When the (100) surface of CaRuAsF (space group P4/nmm) (4.0 Å film) is calculated with HSE (remark: doubtful: it includes the strain energy of another functional's geometry), the surface energy per unit area is 1.19 J/m^2.

When the (11-20) surface of Ti2Ir3Sn2 (space group R3m) (4.4 Å thin film) is calculated with BEEF-vdW (remark: doubtful: it includes the strain energy of another functional's geometry), the surface energy per unit area is 1.35 J/m^2.

We ran r²SCAN on the (11-20) surface of ordered KPbAs0.5Sb0.5 (space group P3m1) (4.4 Å thin film) and found that its surface energy per unit area is 0.32 J/m^2.

We ran r²SCAN on the (11-20) surface of SrMgAg2In2 (space group P-3m1) (9.4 Å thin film) and found that its surface energy per unit area is 0.78 J/m^2.

When the (10-10) surface of Cd3S2Te (space group P6_3mc) (7.4 Å thin film) is calculated with r²SCAN, the surface energy per unit area is 0.28 J/m^2.

When the (11-20) surface of Zr6AlO (space group R-3) (8.4 Å film) is calculated with GGA-PBEsol, the surface energy per unit area is 2.05 J/m^2.

When the (1 0 0) surface of Sc2Se (space group Pnma) (14.4 Å thin film) is calculated with GGA-PBEsol, the surface energy per unit area is 1.04 J/m^2.

When the (11-20) surface of HgZn2S3 (space group P3m1) (9.7 Å thin film) is calculated with r²SCAN+SOC (remark: doubtful: it includes the strain energy of another functional's geometry), the surface energy per unit area is 0.36 J/m^2.

When the (1 0 0) surface of RbSrCl2Br (space group P4/mbm) (11.4 Å thin film) is calculated with WC (remark: doubtful: it includes the strain energy of another functional's geometry), the surface energy per unit area is 0.26 J/m^2.

We ran HSE on the (1 1 0) surface of VRu2Zn (space group Fm-3m) (8.4 Å thin film) (remark: doubtful: it includes the strain energy of another functional's geometry) and found that its surface energy per unit area is 2.46 J/m^2.

We ran r²SCAN+rVV10 on the (1 1 0) surface of Mg5Ni (space group P4/mmm) (6.6 Å thin film) and found that its surface energy per unit area is 1.03 J/m^2.

We ran r²SCAN on the (1 0 0) surface of SrZnSb2 (space group I4/mmm) (8.7 Å thin film) and found that its surface energy per unit area is 0.51 J/m^2.